Calculated properties

Ti₆GaC (No. 148), Brᵢ center | DFT-r2SCAN | volume change on inserting one Br atom: 23.3 Å³ | Δμ_tot of the cell upon incorporation of a single Br atom: -4.15 μ_B
Sr₂Fe₂OSe₂F₂ (No. 139), Brᵢ center | DFT-r2SCAN (remark: with one Se atom pushed out of its site) | volume change on inserting one Br atom: 40.2 Å³
HfTi₃N₄ (No. 221), Brᵢ center | DFT-r2SCAN | volume change on inserting one Br atom: 29.1 Å³ | Δμ_tot of the cell upon incorporation of a single Br atom: 0.00 μ_B
Gd₂Ru₂O₇ (No. 227), Brᵢ center | DFT-r2SCAN | volume change on inserting one Br atom: 22.9 Å³ | Δμ_tot of the cell upon incorporation of a single Br atom: 1 μ_B
orthorhombic Ru₂Ge₃, Brᵢ center | DFT-r2SCAN | volume change on inserting one Br atom: 28.3 Å³ | Δμ_tot of the cell upon incorporation of a single Br atom: 0.00 μ_B